Simulation summary

Compound	Symmetry	System	Functional	Remark	Result
gallium monophosphide (GaP)	F-43m	C substituting for Ga at the (110) antiphase boundary, laterally shifted from the ideal geometry, q = +1, referenced to the corresponding bulk site	HSE06 on r2SCAN geometries (VASP)	not checked against measurements; the reference site may not be converged	site energy ΔE with a coordination shell of 3 P and 1 Ga, 0.9 Å from the central plane of the planar defect -0.839 eV; segregation energy at a site with 4 phosphorus neighbours, 2.9 Å from the fault centre 0.226 eV
2H-tungsten(IV) selenide	-	H interstitial (H_i), 2H polytype, at the measured lattice, charge +1, D3h symmetry, local vibrational mode: the 2nd highest of 2	DFT (PBEsol)	-	ω_harm 702 1/cm